Simulation summary

Within r2SCAN, CuRhAs (P4/nmm) is found to have a magnetic moment of 0.0 μB/atom.